First-principles data

Formula & Symmetry & System & Functional & γ$_{surf}$ [J m⁻²] \\
\hline
Cu2SiSe3 & Cc & (010) surface & DFT (r2SCAN) & 0.39 \\
monoclinic Gd$_{2}$MoO$_{6}$ & - & (4 2 -1) face & DFT (r2SCAN) & 0.83 \\